Computed values

When Hf6CN2 (P42/mnm) is calculated with DFT-r2SCAN, the shear modulus of elasticity is 99 GPa and the elastic modulus is 254 GPa.